Simulation summary

Task: estimate the r2SCAN with a full core hole result for an O atom (neighbours Ga at 1.87 Å (which has 4 O), Ga at 1.89 Å (4 O), In at 2.11 Å (5 O); 2.23 Å from the defect) at an O vacancy (charge 0; the missing O was bonded to 3 Ga; nearest metals Ga at 1.5 Å, Ga at 1.6 Å, Ga at 2.3 Å, In at 3.1 Å and Ga at 3.4 Å) in amorphous In-Ga oxide (In:Ga = 1:5) (1 eV broadening, energy scale calibrated to ZnO's measured peak) (remark: such values missed their lab check; a learned potential made the glass).
Answer: O K-edge onset energy (σ = 0.25 Mb) 532.11 eV, center of mass of the O K-edge XAS spectrum between 528 and 548 eV 538.80 eV, O K-edge NEXAFS peak position (1st of 5) 533.0 eV, O K-edge photoabsorption peak location (no. 2 of 5) 534.4 eV, E_peak (O K-edge absorption, peak 3 of 5) 536.4 eV and position of the 4th of 5 absorption peaks at the O K edge 543.0 eV

Q: What does RPBE on rescaled r2SCAN geometries give for a free-standing 1.1 nm thick (0001) film of NbSi₂ (P6₂22, hexagonal) (5-monolayer film, J ∥ [112̄0], 300 K) (remark: not checked against measurements)?
A: The ballistic conductance per unit width for a Fermi level shift of -0.2 eV is 7.29 G₀/nm, the ballistic conductance per unit width for a Fermi level shift of -0.1 eV is 7.83 G₀/nm, the ballistic conductance per unit width for a Fermi level shift of +0.1 eV is 7.02 G₀/nm and the ballistic conductance per unit width for a Fermi level shift of +0.2 eV is 6.83 G₀/nm.

Task: estimate the r²SCAN result for an In atom (bonded to 5 O; 3.45 Å from the defect) at an O vacancy (charge +2; the missing O was bonded to 3 In and 1 Zn; nearest metals Zn at 1.3 Å, In at 2.3 Å, In at 2.4 Å, In at 2.9 Å and Zn at 3.2 Å) in amorphous InZnO_x (In/Zn = 5/1) (remark: such values missed their lab check, which had only other elements; a learned potential made the glass; includes a lasting rearrangement of the glass).
Answer: ¹¹⁵In NQCC (C_Q) -164 MHz and quadrupole asymmetry parameter η 0.12

Q: What does PW6B95-D3(BJ)//ωB97X-D3(BJ) give for the reactant complex of the gas-phase reaction Hf(CH3)2Cp2 + Si(OH)3(Si(OH)3) → Hf(Si(OH)3)(CH3)Cp2 + Si(OH)3(CH3) (singlet; second reactant: a molecular model of an oxygen vacancy, which is an Si-Si bond; surface modeled: silica) (remark: not checked against measurements)?
A: The H_rel (298 K, separated reactants as zero) is -29.3 kJ/mol.

Q: What does HSE06 give for substitutional Mg on the B site next to a N-site vacancy in BN (F4̄3m, cubic) (charge -1, spin 1/2, about Cs symmetry, nucleus: B with 4 N at 1.54 to 1.57 Å, 2.45 Å from the atom with the most spin, mean of 2 alike) (remark: in a test radical the isotropic part was over 25% off the all-electron value)?
A: The isotropic component of the boron-11 hyperfine interaction is 19.7 MHz and the ¹¹B anisotropic hyperfine constant b (A∥ = a + 2b) is 2.04 MHz.

Q: What does r2SCAN+rVV10 give for BCl₃ on unpassivated InAs(110) (molecular adsorption, coverage 0.64 nm⁻²) (remark: this method missed its lab check)?
A: The E_slab+ads − E_slab − E_ads,free is -1.10 eV.

Task: estimate the r2SCAN-D4/SMD//B3LYP-D4 result for HF-induced cleavage of the Sn-O bond in the Sn(OH)₃-OIn(OH)₂(H₂O) cluster model of an In, Ga, Zn or Sn oxide (e.g. IGZO or ITO), in aqueous solution (3 additional explicit waters, etchant concentration 1 mol/L, via initial coordination of the entering group to the metal) (remark: this method missed its lab check; the metal has fewer neighbors than in many solids, so may react far more easily than its film; the metal may hold too few waters; ωB97M-V's barriers on metals are below measured ones; forms with a further bridge, which can be much lower, were left out).
Answer: Δ‡G at 25 °C (greatest increase from the reactants or any preceding local minimum) 53.1 kJ/mol

Task: estimate the HSE06 on r2SCAN geometries result for a Ga atom (with a share of the trapped electrons; neighbours O at 1.89, 1.91 and 2.04 Å; nearest metal In at 2.59 Å; 2.1 Å from the defect) at an O vacancy (charge 0; the missing O was bonded to 3 In and 1 Ga; nearest metals In at 1.7 Å, Ga at 2.1 Å, In at 2.3 Å, In at 2.4 Å and Ga at 3.0 Å) in amorphous In-Ga oxide (In:Ga = 1:2) (remark: such values missed their lab check; a learned potential made the glass; the sign means little, as η is near 1).
Answer: NQCC C_Q for Ga-71 -23.8 MHz and quadrupole asymmetry parameter η 0.93

Task: estimate the RPBE//rev-vdW-DF2 result for the elementary step HCOOH* → CHOH* + O* on EtCp-covered Ir(111) (1.2 EtCp nm⁻²) (surface cell area 1.61 nm²) (remark: any barrier to entering the layer is left out).
Answer: TS energy vs. gas-phase reactant 1.14 eV

Task: estimate the r2SCAN ΔSCF result for substitutional Cu on the In site in InP (charge -2, atom: In with 4 P at 2.53 to 2.59 Å, 4.1 Å from the defect) (remark: such values missed their lab check, which had only other elements; one k-point can split like atoms by about 0.3 eV).
Answer: In 3d core-level shift relative to the perfect crystal -0.59 eV, initial-state term of ΔE_B(In 3d) (defective minus perfect crystal) -0.57 eV and final-state term of the In 3d CLS (referenced to the defect-free bulk) -0.02 eV

Q: What does RPBE on r2SCAN geometries give for a recoiling N atom in Si2N2O (sinoite structure, axes c < b < a, bonded to 3 Si, 200-atom cell at 0 K, kicked along [-0.82 0.89 1], 38° from pointing at a bonded neighbour, on a line that passes 1.0 Å from the O atom 2.5 Å ahead, one trajectory after a recoil of 20.6 eV) (remark: not checked against measurements)?
A: The trajectory maximum of E_pot − E_pot(perfect crystal) is 15.31 eV.

Task: estimate the LAK on r2SCAN geometries result for Zn₂SnO₄ (P₄₁₂₂) doped with Zr on 6.25% of the Sn sites (7.7×10²⁰ cm⁻³) (periodic dopants in the neutral charge state, lattice vectors of the r2SCAN-relaxed undoped host, spin-orbit effects omitted) (remark: not checked against measurements).
Answer: mean energy E_d − E_v of the Zr-derived d level within the conduction band 5.28 eV, energy above the valence band edge of the bottom of the conduction-band Zr d level 4.87 eV, E_top − E_VBM for the Zr d level in the conduction band 5.52 eV, occupied fraction of the conduction-band zirconium d level 0.0 % and fraction of the conduction-band Zr d level localized on Zr 62 %